Ga₄NAs₂Sb [I-42m, no. 121] was studied in DFT-PBEsol (remark: without LO-TO splitting), where its ω_max(Γ) equals 522 cm^-1. Co_Ru in AuRu₂La₅ [Fmmm, no. 69] (1 of 8 replaced) was studied in DFT-r2SCAN, where its D(E) averaged from about 0.4 eV below to about 0.4 eV above E_F equals 0.908 states/eV per atom. Within PET-OMat-S (machine-learned potential), Co2AlSiGe2 [P-4m2] is found to have an excess enthalpy over a mechanical mixture of P4/nmm CoSiGe and P4/nmm CoAlGe of -8.888 meV atom⁻¹. Vac_Ti⁰ (4-fold site) in VTiCSi [Pmm2, no. 25] (supercell size: 32 atoms) was studied in DFT-PBEsol, where its D(E) averaged from about 0.4 eV below to about 0.4 eV above E_F equals 0.655 states/eV per atom.